[GLLB-SC] PbCaB4C4(100) (I422), 8.1 Å film: calculated smallest direct gap = 1.520 eV
[PBE0@PBE] GaIn2P2As(100) (Imm2), 8.2 Å film: calculated smallest direct gap = 2.560 eV
[hybrid DFT (HSE06)] KHS (P21/m): calculated smallest direct gap = 4.564 eV
[DFT (LDA)] Sn3ZrS8 (P2/m), freestanding sheet, 1 layer: calculated smallest direct gap = 1.089 eV